NiPt$_4$Fe$_5$ (Pmmm) by DFT (PBEsol) (remark: doubtful) -> spin-orbit-induced magnetic anisotropy energy (positive for an easy axis) -0.346 meV atom⁻¹, K$_{MCA}$ (> 0 for an easy axis) -4.283 MJ/m³
Ni$_2$PdPtFe$_4$ (Cmmm), pressure: 2.5 GPa by DFT-LDA (remark: doubtful) -> spin-orbit-induced magnetic anisotropy energy (positive for an easy axis) -0.054 meV atom⁻¹, K$_{MCA}$ (> 0 for an easy axis) -0.749 MJ/m³
IrMoTaMn (P4$_2$/mmc) by rVV10 (remark: doubtful) -> spin-orbit-induced magnetic anisotropy energy (positive for an easy axis) 0.049 meV atom⁻¹, K$_{MCA}$ (> 0 for an easy axis) 0.503 MJ/m³
1T-vanadium ditelluride (P$\bar{3}$m1) by rev-vdW-DF2 (remark: doubtful) -> spin-orbit-induced magnetic anisotropy energy (positive for an easy axis) -0.209 meV atom⁻¹, K$_{MCA}$ (> 0 for an easy axis) -1.351 MJ/m³
RuIrCo (P3m1), at 12 GPa by BEEF-vdW (remark: doubtful) -> spin-orbit-induced magnetic anisotropy energy (positive for an easy axis) 0.435 meV atom⁻¹, K$_{MCA}$ (> 0 for an easy axis) 5.428 MJ/m³, orbital moment of the most magnetic element 0.094 Bohr magnetons
murdochite-type MnMg$_6$O$_8$ by DFT (PBEsol) -> spin-orbit-induced magnetic anisotropy energy (positive for an easy axis) 0.000 meV atom⁻¹, K$_{MCA}$ (> 0 for an easy axis) 0.000 MJ/m³, ν$_H$ 0.207, isotropic aggregate V$_P$ 8.837 km/s, polycrystalline transverse sound velocity 5.372 km/s, Debye temperature from elastic wave velocities 827.0 K
RhIrMnV (Pmmm) by DFT (PBEsol) (remark: doubtful) -> spin-orbit-induced magnetic anisotropy energy (positive for an easy axis) -0.229 meV atom⁻¹, K$_{MCA}$ (> 0 for an easy axis) -2.844 MJ/m³, orbital moment of the most magnetic element 0.036 Bohr magnetons, ν$_H$ 0.258, isotropic aggregate V$_P$ 6.014 km/s, polycrystalline transverse sound velocity 3.434 km/s
Pd$_2$PtMn (P4/mmm) by DFT (PBEsol) (remark: doubtful) -> spin-orbit-induced magnetic anisotropy energy (positive for an easy axis) -0.178 meV atom⁻¹, K$_{MCA}$ (> 0 for an easy axis) -2.000 MJ/m³